Formula & System & Functional & Remark & Result \\
\hline
clean Si(100)-p(2×2) with buckled dimers & F atom (in BF2; bonded to B; one of 2 alike) of reacted BF3 (split into BF2 (on Si) and F (on Si)), at a coverage of 0.85/nm² & r2SCAN ΔSCF on r2SCAN+rVV10 geometries & its lab check passed, but had no case like this; other products may be lower & core-level F 1s binding energy (from the vacuum level of the adsorbate-free surface, calibrated to one measured line) 691.91 eV \\
gaseous phosphorus pentafluoride (PF5) & F atom (bonded to P; F-P 1.58 Å; one of 2 alike), in the isolated-molecule limit & RPBE ΔSCF on r2SCAN+rVV10 geometries & - & core-level F 1s binding energy (from the vacuum level, calibrated to one measured line) 693.91 eV; core-level F 1s binding-energy shift (relative to F bonded to H in gaseous HF) -0.40 eV \\